NbHfC$_{2}$ (R$\bar{3}$m) | BLYP | density of states within about 0.4 eV of the Fermi level: 0.319 states/eV per atom
Zn2SSe (P3m1), +3% uniaxial strain along [11-20] | r2SCAN meta-GGA | volume: 21.4 Å³/atom
MoO3 (Pm-3m) | DFT-LDA | shear modulus (Hill average): 120.5 GPa | Young's modulus (Hill average): 309.4 GPa | elastic constant C11: 609.0 GPa | elastic constant C12: 52.56 GPa | elastic constant C44: 63.41 GPa | Poisson's ratio (Hill average): 0.283
Mg4Si3GeN8 (P1) | r2SCAN meta-GGA | density: 3.501 g/cm³ | mean distance to the nearest neighbour: 1.829 Å | lattice constant a: 5.027 Å | lattice constant b: 5.325 Å | lattice constant c: 6.488 Å | mean distance from the Mg site to its 4 nearest neighbours: 2.087 Å
Ti$_{3}$ZrO$_{8}$ (C222), +3% [001] uniaxial strain | DFT (PBEsol) | longest distance from Zr to its first shell of neighbours: 2.103 Å | mean transverse strain: -1.259 %
Al$_{3}$Cu$_{4}$Ag$_{3}$ (P3m1), +1.5% biaxial strain parallel to (0001) | DFT (PBEsol) | density of states within about 0.2 eV of the Fermi level: 0.236 states/eV per atom | mean in-plane stress, positive in tension: 2.503 GPa
Ti$_{3}$SiO$_{8}$ (P2/m), -3.6% biaxial strain parallel to (001) | GFN1-xTB (tight binding) (remark: doubtful) | mean electron effective mass: 1.38 m_e
Co4GeSi3 (Pmc21) | GFN1-xTB (tight binding) (remark: doubtful: it relaxed to a cell whose proportions differ from the given one's by over 8%) | bulk modulus: 166 GPa
Hf2ZrSe6 (P-31m), at 6 GPa | r²SCAN+rVV10 (remark: without LO-TO splitting) | highest zone-center phonon frequency: 251 cm-1
Ga$_{7}$PAs$_{6}$ (R3m) | SevenNet-0 (machine-learned potential) | volume: 23.3 Å³/atom
NiPdSi (F$\bar{4}$3m) | SCAN (remark: doubtful: it includes the strain energy of another functional's geometry) | formation energy: -0.15 eV/atom
Ga$_{2}$SrAs$_{2}$ (P2$_{1}$/c), (001)-plane biaxial strain: -3%, cell clamped out of plane | DFT (PBEsol) | mean distance to the nearest neighbour: 2.589 Å | shortest distance from Sr to its first shell of neighbours: 3.087 Å | longest distance from Sr to its first shell of neighbours: 3.953 Å
titanium monosilicide (TiSi) (Cmmm), -2% [001] uniaxial strain | r²SCAN+rVV10 | volume: 14.2 Å³/atom
PbNa$_{2}$PBr (Cmmm) | DFT (PBE) | volume: 29.6 Å³/atom
lanthanum hexaboride (LaB$_{6}$) (Pm$\bar{3}$m), (001)-plane biaxial strain: +3%, cell clamped out of plane | PET-OMat-S (machine-learned potential) | energy relative to the unstrained cell: 26.83 meV/atom | mean in-plane stress, positive in tension: 13.13 GPa
Ni$_{6}$PtMn (P4/mmm), +1% [110] uniaxial strain | DFT (PBEsol) | calculated band gap: 0.00 eV
GeSi2O6 (C222), at 3 GPa | HSE06 hybrid DFT | calculated smallest direct gap: 6.697 eV
Hf$_{2}$LaNaO$_{6}$ (P4/mmm) | r²SCAN0 | calculated band gap: 6.28 eV
TiGeO4 (F-43m) | DFT (PBEsol) (remark: doubtful: it includes the strain energy of another functional's geometry) | formation energy: -2.29 eV/atom
Si$_{5}$C (I$\bar{4}$m2), +2% [001] uniaxial strain | r2SCAN meta-GGA | density of states within about 0.2 eV of the Fermi level: 0.036 states/eV per atom
Fe$_{4}$GeSi$_{3}$ (R3) | MACE-MPA-0 (machine-learned potential) | bulk modulus: 172 GPa
VSnS4 (P3m1), -2.25% biaxial strain in the (0001) plane | PET-OMat-S+D3(BJ) (machine-learned potential) | energy relative to the unstrained cell: 9.146 meV/atom | mean in-plane stress, positive in tension: -3.350 GPa
GaIn$_{2}$P$_{3}$ (I$\bar{4}$m2), -3% biaxial strain parallel to (001) | PBEsol+D3 (remark: without LO-TO splitting) | highest zone-center phonon frequency: 372 cm-1
RuBiO$_{3}$ (R3c) | MACE-MPA-0 (machine-learned potential) | bulk modulus: 123 GPa
W$_{4}$SSe$_{7}$ (P3m1), -1.2% biaxial strain parallel to (0001) | PBE+D3(BJ) | calculated smallest direct gap: 1.278 eV
hexagonal lanthanum oxysulfide, +0.75% biaxial strain parallel to (0001) | MACE-MPA-0 (machine-learned potential) | lowest optical phonon at the zone centre (negative if imaginary): 85.18 cm⁻¹
Au$_{3}$FeZr$_{2}$ (R$\bar{3}$m) | optB86b-vdW (remark: doubtful) | volume: 17.6 Å³/atom
NbZrSi$_{2}$O$_{8}$ (P1), in the ZrTiSi$_{2}$O$_{8}$ lattice | DFT (PBE) | calculated band gap: 0.00 eV
GeSb (P4/mmm) | LDA (VWN) (remark: doubtful: it includes the strain energy of another functional's geometry) | energy relative to the rocksalt structure: 102.9 meV/atom
HgCdS$_{2}$ (P3m1), P3m1-type order, 17% pairs of dissimilar atoms | Stillinger-Weber (force field) | volume: 25.0 Å³/atom
HfCoNiSi2 (I-4m2) | DFT (PBE) | density of states within about 0.2 eV of the Fermi level: 0.612 states/eV per atom | spin polarisation near the Fermi level: 6.36 % | largest spin moment on one atom: 0.449 μB
GeSi$_{4}$C (P3m1) | optB88-vdW | formation energy: 0.36 eV/atom